(11-20) rhombohedral Al$_{2}$PSb surface (R3m, rhombohedral), thickness t = 4.1 Å by GGA-PBEsol => EA 3.73 eV
(11-20) trigonal Al$_{2}$AsSb surface (P3m1, trigonal), thickness t = 8.4 Å by GGA-PBEsol => EA 3.90 eV
rhombohedral Ga$_{2}$TeSe (R3m, rhombohedral), atomically thin sheet, 3 ML by r2SCAN+D4 (remark: doubtful) => EA 3.73 eV
(100) orthorhombic In$_{3}$Ga$_{2}$PAs$_{4}$ surface (Imm2, orthorhombic), thickness t = 6.3 Å by GGA-PBE => EA 4.52 eV